Simulation summary

According to r2SCAN+D3(BJ)+SOC, P substituting for N in LaIr2B2N (I4/mmm) (1 in 5) has a substitution energy of 2.10 eV.

According to DFT-HSE06, H substituting for O (site 3 of 4) in BaTeO4 (P21/c) (1 in 32) has a substitution energy of 3.58 eV.

According to AM05, Zr substituting for La (15-fold site) in La3AlO (Cmcm) (1 in 18) (remark: doubtful: it includes the strain energy of another functional's geometry) has a substitution energy of 0.31 eV.

At the DFT-PBEsol level, a substitutional strontium impurity at the calcium site (Sr_Ca) in trigonal calcium manganese fluoride (CaMnF6) (P312, no. 149) (1-in-6 replacement) shows a substitution energy of -0.07 eV.

At the rev-vdW-DF2 level, a substitutional cesium impurity at the barium site (Cs_Ba) in tetragonal barium tin germanide (BaSn2Ge2) (I4/mmm, no. 139) (1-in-5 replacement) (remark: doubtful: it includes the strain energy of another functional's geometry) shows a substitution energy of 0.99 eV.

At the DFT-PBEsol level, a substitutional fluorine impurity at the oxygen site (F_O) (site 2 of 3) in monoclinic AgInSe2O8 (C2/m, no. 12) (1-in-32 replacement) shows a substitution energy of -0.62 eV.

According to DFT-HSE06, In substituting for Tl in Tl2TeCl2Br4 (C2/m) (1 in 8) (remark: doubtful: it includes the strain energy of another functional's geometry) has a substitution energy of 0.52 eV.

At the DFT-HSE06 level, I substituting for Te (next to 4 Tl and 2 Zr) in Tl4ZrTe4 (C2/m) (1 in 12) shows a substitution energy of 0.17 eV.

According to r2SCAN+rVV10, Sn substituting for Cu in CuO (P42/mmc) (1 in 16) has a substitution energy of -0.29 eV.

At the DFT-PBEsol level, Zn substituting for In (site 1 of 3) in In5Al2As7 (I-4m2) (1 in 10) shows a substitution energy of 0.52 eV.

At the DFT-PBEsol level, a substitutional antimony impurity at the niobium site (Sb_Nb) (5-fold site) in tetragonal barium niobium oxide (Ba2Nb5O9) (P4/mmm, no. 123) (1-in-10 replacement) shows a substitution energy of 4.88 eV.

According to DFT-HSE06, Al substituting for Ni in HfNi2Si2 (I4/mmm) (1 in 10) has a substitution energy of 0.88 eV.